Simulation summary

Within LDA, In4Ga2Te3Se3 (Cm) is found to have a computed lowest direct band-gap energy E_dir of 0.325 eV.
A two-dimensional structure of Bi2STeI2 (Pm) (1L) was studied in HISS+SOC, where its computed lowest direct band-gap energy E_dir equals 1.449 eV.